Task: estimate the DFT-r2SCAN result for a (103) slab of cupromolybdite (Mo2Cu3O9).
Answer: surface energy per unit area 0.38 J/m2